Computed values

When the (010) surface of orthorhombic strontium aluminum germanide (Sr₃Al₂Ge₂) [Immm] (slab thickness = 12.0 Å) is calculated with DFT-PBEsol, the near-Fermi-level density of states (DOS, window half-width ≈ 0.2 eV) is 0.454 states/eV per atom.
We ran DFT-PBEsol on a thin film exposing the (112̄0) face of vanadium iridium carbide (V₂IrC) (around 7 Å in thickness, indices relative to the ordered structure's axes) and found that its near-Fermi-level density of states (DOS, window half-width ≈ 0.2 eV) is 0.901 states/eV per atom.
We ran DFT-PBEsol on orthorhombic intermetallic AgCu [Cmmm] and found that its near-Fermi-level density of states (DOS, window half-width ≈ 0.2 eV) is 0.287 states/eV per atom.
When the (110) surface of cubic intermetallic TaV₂Ru [F4̄3m] (slab thickness = 8.6 Å) is calculated with r2SCAN+SOC, the near-Fermi-level density of states (DOS, window half-width ≈ 0.2 eV) is 1.012 states/eV per atom.
We ran DFT-PBEsol on the (001) surface of ScPtGe [Pnma] (3.7 Å film) and found that its near-Fermi-level density of states (DOS, window half-width ≈ 0.2 eV) is 0.642 states/eV per atom.
We ran DFT-r2SCAN on the (311) surface of L12 NbRu₃ (slab thickness = 5.8 Å) and found that its near-Fermi-level density of states (DOS, window half-width ≈ 0.2 eV) is 1.199 states/eV per atom.
We ran DFT-r2SCAN on the (11-20) surface of LiSrZnF6 [P312] (7.7 Å film) and found that its near-Fermi-level density of states (DOS, window half-width ≈ 0.2 eV) is 0.837 states/eV per atom.
We ran DFT-PBEsol on a thin film exposing the (101̄0) face of intermetallic Mn₂Fe₃Al₄ (roughly 14 angstroms thick, using the ordered phase's crystallographic axes, outermost aluminum atoms replaced by gallium) and found that its near-Fermi-level density of states (DOS, window half-width ≈ 0.2 eV) is 0.846 states/eV per atom, its spin polarization near the Fermi level is -19.10 % and its maximum local spin moment is 3.315 Bohr magnetons.
When a thin film exposing the (101) face of intermetallic Ag₂Cu₃ (roughly 8 Å in thickness, outermost Ag sites occupied by Ti) is calculated with DFT-HSE06, the near-Fermi-level density of states (DOS, window half-width ≈ 0.2 eV) is 0.331 states/eV per atom, the spin polarization near the Fermi level is 6.91 % and the maximum local spin moment is 1.608 Bohr magnetons.
We ran DFT-HSE06 on the (010) surface of orthorhombic VWAsP [Pmn2₁] (slab thickness = 11.4 Å) and found that its near-Fermi-level density of states (DOS, window half-width ≈ 0.2 eV) is 0.362 states/eV per atom.
When epsilon-Au₃In is calculated with DFT-PBEsol, the near-Fermi-level density of states (DOS, window half-width ≈ 0.2 eV) is 0.309 states/eV per atom.
We ran DFT (LDA) on the (10-10) surface of La3ZnAl3Si2 [P-62m] (18.7 Å film) and found that its near-Fermi-level density of states (DOS, window half-width ≈ 0.2 eV) is 0.382 states/eV per atom.